Calculated properties

| crystal | space group | case | method | remark | result |
|---|---|---|---|---|---|
| monoclinic O7P2Si | - | at 300 K | DFT-r2SCAN | - | lattice thermal conductivity (a) 9.3 W/(m K); lattice thermal conductivity (b) 5.5 W/(m K); lattice thermal conductivity (c) 8.0 W/(m K) |
| Be2Te3Zn | Cc, no. 9 | - | DFT-r2SCAN | signs depend on the cell's orientation | piezoelectric stress coefficient (e11) 0.14 C/m²; piezoelectric stress coefficient (e12) -0.14 C/m²; piezoelectric stress coefficient (e13) 0.00 C/m²; piezoelectric stress coefficient (e15) 0.10 C/m²; piezoelectric stress coefficient (e24) 0.09 C/m²; piezoelectric stress coefficient (e26) -0.13 C/m² |
| B2C2Sr | I4/mcm, no. 140 | n-type carriers | HSE06 + SOC | - | highest power factor over relaxation time (with a coefficient of at least 100 microvolt per K, 600 K) 21 ×10¹⁰ W/(m K² s) |
| BeO3Zn2 | Imm2, no. 44 | - | DFT-r2SCAN | - | mean on site force constant (Zn) 194 N/m; mean on site force constant (Be) 209 N/m; mean on site force constant (O) 241 N/m |